Simulation summary

r²SCAN+rVV10 run on hydroxylated α-cristobalite SiO2(101) with 4.9 single silanols per nm², etch step (*O)3SiF + HF(g) + H2O(g) → (*O)2SiF2 + *OH + H2O(g) (HF breaking the Si-O back bond, with H2O as the proton's relay; biaxially strained by +4%), simulation cell with a 1.76 nm² cross-section parallel to the surface finished: lower bound for the TS imaginary mode (magnitude) = 80 cm⁻¹